According to DFT-r2SCAN, orthorhombic Ba<sub>4</sub>Au<sub>3</sub>Br [Cmmm, no. 65] has a maximum ρλ over the transport axes of 80.1 ×10⁻¹⁶ Ω m². At the DFT-r2SCAN level, tetragonal Ca<sub>2</sub>NiZn<sub>3</sub>Ge<sub>4</sub> [P-4m2, no. 115] shows a maximum ρλ over the transport axes of 22.4 ×10⁻¹⁶ Ω m².